Computed values

Crystal	System	Method	Remark	Result
decomposition of adsorbed SiHOC(CF3)(CHC(CF3)(O)) to adsorbed hfac and SiH on Cu(111)	hfac: hexafluoroacetylacetonate	harmonic transition-state theory on optB88-vdW//rev-vdW-DF2	the same calculation in rev-vdW-DF2 missed its lab check on barriers	log10 k_f(200 °C) in s⁻¹ 8.6; log10 k_f(300 °C) in s⁻¹ 9.5; log10 k_f(400 °C) in s⁻¹ 10.1; common logarithm of the rate constant of the back reaction in s⁻¹ per site, at 300 °C and unit coverages 11.9
the reaction RuOF2* → RuOF* + F* on Ru(0001)	-	harmonic transition-state theory on RPBE//rev-vdW-DF2	-	log10 k_f(200 °C) in s⁻¹ 11.8; log10 k_f(300 °C) in s⁻¹ 12.0; log10 k_f(400 °C) in s⁻¹ 12.2; common logarithm of the rate constant of the back reaction in s⁻¹ per site, at 300 °C and unit coverages 8.9; common logarithm of the reaction probability per molecule striking the surface from the gas at 300 °C 0.0
Al(C2H5)3I(a) → Al(C2H5)2I(a) + C2H5(a) at the Al-terminated Al3Ti(110) surface	-	harmonic transition-state theory on r2SCAN+rVV10//rev-vdW-DF2	the same calculation in rev-vdW-DF2 missed its lab check on barriers; the saddle is mainly another motion than the bond's breaking	log10 k_f(200 °C) in s⁻¹ 8.4; log10 k_f(300 °C) in s⁻¹ 9.2; log10 k_f(400 °C) in s⁻¹ 9.8; common logarithm of the rate constant of the back reaction in s⁻¹ per site, at 300 °C and unit coverages 6.2
Ti(NH3)I4(a) → Ti(NH3)I3(a) + I(a) on TiN(100)-N/Ti	-	harmonic transition-state theory on RPBE//rev-vdW-DF2	-	log10 k_f(200 °C) in s⁻¹ 7.6; log10 k_f(300 °C) in s⁻¹ 8.5; log10 k_f(400 °C) in s⁻¹ 9.0; common logarithm of the rate constant of the back reaction in s⁻¹ per site, at 300 °C and unit coverages 9.3
the reaction Rh(C2H4)2(Cp)* → Rh(C2H4)(Cp)* + C2H4* on Rh(111) precovered with 5.7 NH per nm²	1.57 nm² cell	harmonic transition-state theory on optB88-vdW//rev-vdW-DF2	the same calculation in rev-vdW-DF2 missed its lab check on clean surfaces' barriers; may be too fast, as any rise to the separated fragments isn't counted	log10 k_f(200 °C) in s⁻¹ -0.8; log10 k_f(300 °C) in s⁻¹ 2.0; log10 k_f(400 °C) in s⁻¹ 3.9; common logarithm of the reaction probability per surface collision from the gas phase at 300 °C, layer blocking not included -7.0
amidinate ligand loss (Al(Me-amd)Cl* → AlCl* + Me-amd*) on the Al/Ni termination of NiAl(110)	Me-amd: N,N'-dimethylacetamidinate	harmonic transition-state theory on rev-vdW-DF2	this method missed its lab check on barriers; no saddle was found on the path	log10 k_f(200 °C) in s⁻¹ 6.6; log10 k_f(300 °C) in s⁻¹ 7.6; log10 k_f(400 °C) in s⁻¹ 8.4; common logarithm of the rate constant of the back reaction in s⁻¹ per site, at 300 °C and unit coverages 12.5
the reaction CHCHCHC* + O* → CCHCHC* + OH* on Ir(111)	-	harmonic transition-state theory on rev-vdW-DF2	this method missed its lab check on barriers	log10 of the forward rate constant in s⁻¹ at 200 °C, per site at unit coverages -0.4; log10 of the forward rate constant in s⁻¹ at 300 °C, per site at unit coverages 2.0; log10 of the forward rate constant in s⁻¹ at 400 °C, per site at unit coverages 3.8; common logarithm of the rate constant of the back reaction in s⁻¹ per site, at 300 °C and unit coverages 1.5
surface reaction HCOOH(ads) + Br(ads) → HCOO(ads) + HBr(ads) on Mo(110)	-	harmonic transition-state theory on RPBE//rev-vdW-DF2	-	log10 of the forward rate constant in s⁻¹ at 200 °C, per site at unit coverages -1.4; log10 of the forward rate constant in s⁻¹ at 300 °C, per site at unit coverages 1.1; log10 of the forward rate constant in s⁻¹ at 400 °C, per site at unit coverages 2.9; common logarithm of the rate constant of the back reaction in s⁻¹ per site, at 300 °C and unit coverages 11.8
reaction H2O* + Cl* → HCl* + OH* on Si/Ti-terminated C54-TiSi2(131) (axes a < b < c)	-	harmonic transition-state theory on r2SCAN+rVV10//rev-vdW-DF2	the same calculation in rev-vdW-DF2 missed its lab check on barriers; freeing the products takes more than this barrier; a reactant or product has no intact minimum	log10 of the forward rate constant in s⁻¹ at 200 °C, per site at unit coverages -1.1; log10 of the forward rate constant in s⁻¹ at 300 °C, per site at unit coverages 1.3; log10 of the forward rate constant in s⁻¹ at 400 °C, per site at unit coverages 2.9
MoO(NH2)Cl3* → MoO(NH2)Cl2* + Cl* on the Mo/N-terminated β-Mo2N(001) surface	-	harmonic transition-state theory on RPBE//rev-vdW-DF2	-	log10 k_f(200 °C) in s⁻¹ 11.4; log10 k_f(300 °C) in s⁻¹ 11.7; log10 k_f(400 °C) in s⁻¹ 11.9; common logarithm of the rate constant of the back reaction in s⁻¹ per site, at 300 °C and unit coverages 6.0
NH2NH* → NHNH* + H* on Ni(111)	-	harmonic transition-state theory on r2SCAN+rVV10//rev-vdW-DF2	the same calculation in rev-vdW-DF2 missed its lab check on barriers	log10 k_f(200 °C) in s⁻¹ 0.5; log10 k_f(300 °C) in s⁻¹ 2.8; log10 k_f(400 °C) in s⁻¹ 4.5; common logarithm of the rate constant of the back reaction in s⁻¹ per site, at 300 °C and unit coverages 2.6
the reaction C2* → 2 C* on Pt(111)	-	harmonic transition-state theory on RPBE//rev-vdW-DF2	no saddle, as the path falls straight to the products	log10 k_f(200 °C) in s⁻¹ 10.2; log10 k_f(300 °C) in s⁻¹ 10.6; log10 k_f(400 °C) in s⁻¹ 10.9; common logarithm of the rate constant of the back reaction in s⁻¹ per site, at 300 °C and unit coverages 1.1
the reaction Al(CH3CH(CH2)CH3)(Me-amd)* → Al(Me-amd)* + CH3CH(CH2)CH3* on Al/Co-terminated CoAl(110)	Me-amd: N,N'-dimethylacetamidinate	harmonic transition-state theory on rev-vdW-DF2	this method missed its lab check on barriers	log10 k_f(200 °C) in s⁻¹ 11.8; log10 k_f(300 °C) in s⁻¹ 12.2; log10 k_f(400 °C) in s⁻¹ 12.5; common logarithm of the rate constant of the back reaction in s⁻¹ per site, at 300 °C and unit coverages 8.6
surface reaction WOF4(ads) + AlH3(ads) → AlH3F(ads) + WOF3(ads) on W(110)	-	harmonic transition-state theory on rev-vdW-DF2	this method missed its lab check on barriers	log10 of the forward rate constant in s⁻¹ at 200 °C, per site at unit coverages 7.9; log10 of the forward rate constant in s⁻¹ at 300 °C, per site at unit coverages 8.6; log10 of the forward rate constant in s⁻¹ at 400 °C, per site at unit coverages 9.1; common logarithm of the rate constant of the back reaction in s⁻¹ per site, at 300 °C and unit coverages -6.1
reaction CO* → C* + O* on Ni/Si-terminated NiSi(111) precovered with 13.0 Si per nm²	A = 1.16 nm²	harmonic transition-state theory on rev-vdW-DF2	this method missed its lab check on clean surfaces' barriers; the surface itself rearranges	log10 k_f(200 °C) in s⁻¹ 6.5; log10 k_f(300 °C) in s⁻¹ 7.5; log10 k_f(400 °C) in s⁻¹ 8.2; common logarithm of the rate constant of the back reaction in s⁻¹ per site, at 300 °C and unit coverages -4.4; common logarithm of the reaction probability per molecule striking the surface from the gas at 300 °C -6.7
decomposition of adsorbed CNH2 to adsorbed NH2 and adsorbed atomic carbon on the Co(0001) surface	-	harmonic transition-state theory on rev-vdW-DF2	this method missed its lab check on barriers	log10 k_f(200 °C) in s⁻¹ -4.6; log10 k_f(300 °C) in s⁻¹ -1.7; log10 k_f(400 °C) in s⁻¹ 0.4; common logarithm of the rate constant of the back reaction in s⁻¹ per site, at 300 °C and unit coverages 2.3
CHNH2(ads) → CHNH(ads) + H(ads) on Si-terminated RhSi(011) (MnP type, axes b < a < c)	-	harmonic transition-state theory on optB88-vdW//rev-vdW-DF2	the same calculation in rev-vdW-DF2 missed its lab check on barriers; the barrier may be too low, as DFT didn't follow the whole path	log10 k_f(200 °C) in s⁻¹ 6.1; log10 k_f(300 °C) in s⁻¹ 7.2; log10 k_f(400 °C) in s⁻¹ 8.0; common logarithm of the rate constant of the back reaction in s⁻¹ per site, at 300 °C and unit coverages 5.7
splitting of chemisorbed NH2 into adsorbed NH and a hydrogen adatom on Si-terminated CoSi2(111)	-	harmonic transition-state theory on optB88-vdW//rev-vdW-DF2	the same calculation in rev-vdW-DF2 missed its lab check on barriers	log10 k_f(200 °C) in s⁻¹ -1.0; log10 k_f(300 °C) in s⁻¹ 1.5; log10 k_f(400 °C) in s⁻¹ 3.2; common logarithm of the rate constant of the back reaction in s⁻¹ per site, at 300 °C and unit coverages 7.0
reaction IrCl(CO)3* → IrCl(CO)2* + CO* on Si-terminated IrSi(011) (axes b < a < c)	-	harmonic transition-state theory on RPBE//rev-vdW-DF2	it probably has a faster way to split	log10 k_f(200 °C) in s⁻¹ 12.5; log10 k_f(300 °C) in s⁻¹ 12.6; log10 k_f(400 °C) in s⁻¹ 12.6; common logarithm of the rate constant of the back reaction in s⁻¹ per site, at 300 °C and unit coverages 6.7; common logarithm of the reaction probability per molecule striking the surface from the gas at 300 °C 0.0
splitting of chemisorbed RuH2(PF3) into adsorbed RuH(PF3) and a hydrogen adatom on Al-terminated RuAl(100)	-	harmonic transition-state theory on optB88-vdW//rev-vdW-DF2	the same calculation in rev-vdW-DF2 missed its lab check on barriers	log10 k_f(200 °C) in s⁻¹ 3.1; log10 k_f(300 °C) in s⁻¹ 4.9; log10 k_f(400 °C) in s⁻¹ 6.3; common logarithm of the rate constant of the back reaction in s⁻¹ per site, at 300 °C and unit coverages 10.1
CH3CCHCCH3(a) → CH3CCHCCH2(a) + H(a) on Al3Sc(111)-Al/Sc	-	harmonic transition-state theory on rev-vdW-DF2	this method missed its lab check on barriers	log10 k_f(200 °C) in s⁻¹ 4.1; log10 k_f(300 °C) in s⁻¹ 5.6; log10 k_f(400 °C) in s⁻¹ 6.7; common logarithm of the rate constant of the back reaction in s⁻¹ per site, at 300 °C and unit coverages 8.5
the reaction CH2CCHCHCHCHCHCH* → CHCHCHCHCHCHCCH* + H* on Al-terminated θ-CuAl2(001)	-	harmonic transition-state theory on RPBE//rev-vdW-DF2	-	log10 k_f(200 °C) in s⁻¹ -5.3; log10 k_f(300 °C) in s⁻¹ -2.1; log10 k_f(400 °C) in s⁻¹ 0.2; common logarithm of the rate constant of the back reaction in s⁻¹ per site, at 300 °C and unit coverages 0.5